At the r²SCAN level, the (001) surface of Y2Sc4Ge3O2 [I4/mmm] (ending in Y over Ge) shows an outward relaxation of surface Y atoms relative to the slab center of -0.09 Å.
According to r²SCAN, the (20-1) face of HfAu4In intermetallic [C2/m] (a half-occupied layer of Au2In termination above HfAu2) has an outward relaxation of surface In atoms relative to the slab center of -0.17 Å.
According to r²SCAN, the (110) face of η-Fe2C (Fe termination above Fe and 2 C) has an outward relaxation of surface Fe atoms relative to the slab center of -0.04 Å.
According to r2SCAN+rVV10, the (10-17) face of AgLaTeS [R-3m] (Ag termination above La) has an outward relaxation of surface Ag atoms relative to the slab center of -1.21 Å.
According to r2SCAN+U, the (20-1) face of barium titanium oxide Ba2Ti6O13 [C2/m] (O termination above O and Ba) has an outward relaxation of surface O atoms relative to the slab center of -0.06 Å.
At the r2SCAN+U level, the (01-12) surface of MnSn(BO3)2 [R-3] (ending in half a plane of O over half a plane of B2O2, half a plane of O and MnSn) shows an outward relaxation of surface O atoms relative to the slab center of -1.85 Å.
According to r²SCAN, the (0001) face of LiSbF6 [R-3] (a half-occupied layer of Li termination above 3 F) has an outward relaxation of surface Li atoms relative to the slab center of -0.71 Å.
According to r²SCAN, the (11-2) face of AgSbAsO6 [C2/c] (O termination above O and O) has an outward relaxation of surface O atoms relative to the slab center of -0.02 Å.